SrCaAuP (#216) by PET-OMAD-S (machine-learned potential) => formation energy -0.9 eV per atom